Computed values

Task: estimate the DFT-PBEsol result for the band of the Si-H stretch of SiH bonded to three Rh (one mode per cell) at the reacting site after the step SiH2Cl* → SiH2* + Cl* (earlier: SiH2Cl2 dissociates at its bond to Cl) on bare Rh(111) surface (1.0 nm² cell) (remark: such values missed their lab check in r2SCAN+rVV10; the product may have lower forms).
Answer: harmonic wavenumber 2092 cm⁻¹